DFT results

compound	space group	case	method	remark	result
alpha-quartz GeO2	P3121	Hf on Ge's site next to Hf on Ge's site, charge +1, spin 1/2, about C1 symmetry, nucleus: O with 1 Ge at 1.73 Å and 1 Hf at 1.92 Å, 2.68 Å from the atom with the most spin	DD-PBE0 on HSE06 geometries	a lower, rearranged state exists	isotropic ¹⁷O hyperfine coupling a -3.98 MHz; axial ¹⁷O hyperfine coupling b (A∥ = a + 2b) -5.65 MHz; quadrupole coupling eQVzz/h of ¹⁷O -4.86 MHz; net spin on the atom (in its Voronoi cell) 0.028 electrons
monoclinic ZrO2	P21/c	Sc on Zr's site, charge +1, spin 1, about C1 symmetry, nucleus: O with 1 Sc at 2.19 Å and 2 Zr at 2.19 to 2.30 Å, 2.73 Å from the atom with the most spin	r²SCAN on HSE06 geometries	a lower, rearranged state exists; in a test radical the isotropic part was over 25% off the all-electron value	isotropic ¹⁷O hyperfine coupling a -46.2 MHz; axial ¹⁷O hyperfine coupling b (A∥ = a + 2b) -50.1 MHz
α-alumina	-	Ga_Al-Cl_O, charge +2, spin 1/2, about C1 symmetry, nucleus: O with 3 Al at 1.86 to 2.01 Å, with the most spin	DD-PBE0 on HSE06 geometries	-	isotropic ¹⁷O hyperfine coupling a -58.5 MHz; axial ¹⁷O hyperfine coupling b (A∥ = a + 2b) -103 MHz; quadrupole coupling eQVzz/h of ¹⁷O -10.6 MHz; net spin on the atom (in its Voronoi cell) 0.644 electrons
ordered Hf₀.₅Zr₀.₅O₂	Pc, no. 7	Y_Zr-C_O, polar orthorhombic phase, Hf and Zr in alternate (001) planes, charge +2, spin 1/2, on the O site with 2 Hf and 2 Zr at a mean 2.19 Å, about C1 symmetry, nucleus: O with 1 C at 1.39 Å, 2 Zr at 2.19 to 2.36 Å and 1 Hf at 2.27 Å, 1.39 Å from the atom with the most spin	HSE	-	isotropic ¹⁷O hyperfine coupling a -9.77 MHz; axial ¹⁷O hyperfine coupling b (A∥ = a + 2b) -13.8 MHz; quadrupole coupling eQVzz/h of ¹⁷O -6.77 MHz; field-gradient asymmetry η 0.35; net spin on the atom (in its Voronoi cell) 0.083 electrons; net s spin on the atom (in its PAW sphere) 0.001 electrons